Task: estimate the r²SCAN result for Ga vacancy near the pseudomorphic Al$_{0.5}$Ga$_{0.5}$N/GaN(0001) interface (1.0 Å into GaN from interface 1, Ga-face GaN (0001) / Al$_{0.5}$Ga$_{0.5}$N, 4-fold N coordination) (remark: one site in one model; a broken-symmetry spin state; the same calculation in HSE06 missed its lab check).
Answer: effective correlation energy U (charge 0) 0.90 eV